DFT results

LAK predicts that Lu4Sn3GeO14 (R-3m) has a calculated minimum direct band gap of 3.885 eV.
r²SCAN gives Cr2W3Ta3 (Immm, #71) a crystallographic density Dx of 15.96 g cm⁻³, a mean NN distance of 2.613 Å, an a-axis length of 3.161 Å, a unit cell dimension b of 4.514 Å, a cell parameter along the c axis of 17.48 Å and an average Cr-site bond length (8 nearest neighbors) of 2.670 Å.
GGA-PBEsol predicts that PbSb2O6 (P-31m) has an ε(0) of 16.2.
r²SCAN predicts that Zn3CoCa (Pm-3m, #221) has a near-Fermi-level density of states (DOS, window half-width ≈ 0.2 eV) of 0.383 states/eV per atom.
HSE gives Pb2H6Zn (P21/c, #14) a calculated electronic band gap of 1.47 eV.
GGA-PBEsol gives CdAu5Pd6 (P2/m, #10) (remark: doubtful: the average over energy may be far from the value at the Fermi level itself, and can even change the other way) a near-Fermi-level density of states (DOS, window half-width ≈ 0.4 eV) of 0.727 states/eV per atom.
r²SCAN gives Pt2GeSn (Fdd2, #43) a cell volume per atom of 18.6 Å³/atom.
PBEsol+DMFT predicts that NiPd2CuFe4 (P4/mmm, #123) has a largest lasting magnetic moment of any d shell in the paramagnetic regime of 2.446 μB and a maximum short-time (τ = 0) d-shell moment of 2.701 μB.